Simulation summary

r2SCAN predicts that Hg4 S2 Se1 Te1 [Cm] has a frequency of the lowest Γ-point optical mode (negative values denote imaginary frequencies) of -70.76 cm^-1. r2SCAN predicts that Ge2 W1 [I4/mmm] (under uniaxial strain of -0.75% in the [100] direction) has a frequency of the lowest Γ-point optical mode (negative values denote imaginary frequencies) of 169.9 cm^-1. WC gives rock-salt YN [Fm-3m] (+1.5% biaxial strain in the (001) plane) a frequency of the lowest Γ-point optical mode (negative values denote imaginary frequencies) of 129.8 cm^-1. SevenNet-l3i5 (machine-learned potential) predicts that Cu1 K1 O1 [I4/mmm] ((001) biaxial strain, ε = -1.5%) has a frequency of the lowest Γ-point optical mode (negative values denote imaginary frequencies) of 55.39 cm^-1.